Task: estimate the RPBE result for the gold chromium sulfide AuCrS₂ (P-3m1, #164).
Answer: magnetic moment 0.75 Bohr magnetons per atom

Q: What does DFT (LDA) give for Fe₂Ta₄S₅Se₅ (Cm, #8) (in the ferromagnetic phase)?
A: The magnetic moment is 0.00 Bohr magnetons per atom.

Task: estimate the rVV10+U result for the yttrium bismuth chromium oxide YBiCr₂O₆ (R3, #146) (at the lattice parameters of BiSbCr₂O₆).
Answer: magnetic moment 0.60 Bohr magnetons per atom

Measurements on Co (P63/mmc) find a saturation moment per atom of 1.716 μB.
Task: estimate the DFT (LDA) result for hcp cobalt.
Answer: magnetic moment 1.59 Bohr magnetons per atom